La3SbTe2 (space group Immm, #71) was studied in r2SCAN+rVV10, where its 400–700 nm absorption cross section per volume of a sphere in water in the small-particle limit equals 11 μm²/μm³ and its 700–1350 nm absorption cross section per volume of a sphere in water in the small-particle limit equals 20 μm²/μm³.